Calculated properties

compound  symmetry  functional  result
monoclinic Cs2MgPu2S6  C2/m  r2SCAN+rVV10  electron density-of-states effective mass 15 m₀; CB effective density of states at 300 K 1.4e+21 cm⁻³; E(next same-spin CB) − E(lowest CB) 0.00 eV; energy separation to the opposite-spin conduction band minimum 1.24 eV; hole effective mass 3.5 m₀; hole DOS effective mass 2.5 m₀
tetragonal CsAg2AsO4  I-42m  r2SCAN meta-GGA  electron density-of-states effective mass 0.32 m₀; CB effective density of states at 300 K 4.6e+18 cm⁻³; energy separation between the two lowest conduction bands 4.01 eV; hole effective mass 1.7 m₀; hole DOS effective mass 1.7 m₀; valence-band effective DOS at 300 K 5.5e+19 cm⁻³
AgBSe2  I-42d  r2SCAN meta-GGA  electron density-of-states effective mass 0.38 m₀; CB effective density of states at 300 K 5.9e+18 cm⁻³; energy separation between the two lowest conduction bands 0.00 eV; hole effective mass 0.74 m₀; hole DOS effective mass 1.9 m₀; valence-band effective DOS at 300 K 6.7e+19 cm⁻³
rhombohedral MgCoTi(PO4)3  R3c  r2SCAN+U  electron density-of-states effective mass 35 m₀; CB effective density of states at 300 K 5.2e+21 cm⁻³; E(next same-spin CB) − E(lowest CB) 0.00 eV; hole effective mass 2.5 m₀; hole DOS effective mass 3.0 m₀; valence-band effective DOS at 300 K 1.3e+20 cm⁻³
orthorhombic Zn3MnS4  Pmn2_1  r2SCAN meta-GGA  electron density-of-states effective mass 0.36 m₀; CB effective density of states at 300 K 5.5e+18 cm⁻³; E(next same-spin CB) − E(lowest CB) 0.19 eV; hole effective mass 2.4 m₀; hole DOS effective mass 2.7 m₀; valence-band effective DOS at 300 K 1.1e+20 cm⁻³
monoclinic Ba2EuAlO5  P2_1  r2SCAN meta-GGA  electron density-of-states effective mass 8.5 m₀; CB effective density of states at 300 K 6.2e+20 cm⁻³; E(next same-spin CB) − E(lowest CB) 0.19 eV; energy separation to the opposite-spin conduction band minimum 3.05 eV; hole effective mass 4.5 m₀; hole DOS effective mass 2.7 m₀
tetragonal Cu2ZnO4  I4_1/a  r2SCAN meta-GGA  electron density-of-states effective mass 6.3 m₀; CB effective density of states at 300 K 4e+20 cm⁻³; energy separation between the two lowest conduction bands 0.13 eV; hole effective mass 2.8 m₀; hole DOS effective mass 3.8 m₀; valence-band effective DOS at 300 K 1.8e+20 cm⁻³
monoclinic BaWF5  C2/c  r2SCAN+U  electron density-of-states effective mass 0.62 m₀; CB effective density of states at 300 K 1.2e+19 cm⁻³; E(next same-spin CB) − E(lowest CB) 0.90 eV; hole DOS effective mass 27 m₀; valence-band effective DOS at 300 K 3.4e+21 cm⁻³; VB1–VB2 splitting in the spin channel of the VBM 0.23 eV
monoclinic Rb3Dy2TmO6  C2/m  r2SCAN meta-GGA  electron density-of-states effective mass 1.3 m₀; CB effective density of states at 300 K 3.7e+19 cm⁻³; energy separation between the two lowest conduction bands 0.92 eV; hole effective mass 2.3 m₀; hole DOS effective mass 6.8 m₀; valence-band effective DOS at 300 K 4.4e+20 cm⁻³
Ca6Sb3As  P21/c  r2SCAN+rVV10  electron density-of-states effective mass 0.92 m₀; CB effective density of states at 300 K 2.2e+19 cm⁻³; energy separation between the two lowest conduction bands 0.16 eV; hole effective mass 0.98 m₀; hole DOS effective mass 1.1 m₀; valence-band effective DOS at 300 K 2.7e+19 cm⁻³
monoclinic RbAgZrSeS2  P2_1/m  r2SCAN+rVV10  electron density-of-states effective mass 1.2 m₀; CB effective density of states at 300 K 3.4e+19 cm⁻³; energy separation between the two lowest conduction bands 0.18 eV; hole effective mass 0.77 m₀; hole DOS effective mass 1.4 m₀; valence-band effective DOS at 300 K 4.2e+19 cm⁻³
trigonal HgAs2  P-3m1  r2SCAN+rVV10  electron density-of-states effective mass 0.65 m₀; CB effective density of states at 300 K 1.3e+19 cm⁻³; energy separation between the two lowest conduction bands 1.23 eV; hole effective mass 0.26 m₀; hole DOS effective mass 0.94 m₀; valence-band effective DOS at 300 K 2.3e+19 cm⁻³